Computed values

crystal; case; functional; remark; electron affinity [eV]
CaTlTeI; nanosheet; HISS; doubtful; 3.52